First-principles data

When the band of the Si-H stretch of SiH bonded to three Si (2 modes per cell) at the reacting site after the step SiH2Cl2(g) → SiH2Cl* + Cl* (at two bonded surface atoms (bare Ge and bare Ge)) on H-terminated Si(110) (apart from the reaction site) (simulation cell of 1.3 nm²) is calculated with PBEsol (remark: the product may have lower forms), the harmonic band position averaged over modes with intensities as weights is 2109 1/cm. We ran HSE06-D3(BJ) on r²SCAN+rVV10 geometries on one Ne atom on free-standing monolayer h-BN with a divacancy (remark: r2SCAN+rVV10 missed its lab check on the few such cases measured; bonds of the sheet break open; partly strain, at r2SCAN+rVV10's lattice constant) and found that its relative energy of the membrane-crossing TS (free gas + sheet = 0) is 2.91 eV, its penetration barrier relative to the physisorption minimum is 2.94 eV and its energy barrier from the in-pore well to the highest point of the permeation path is 2.94 eV.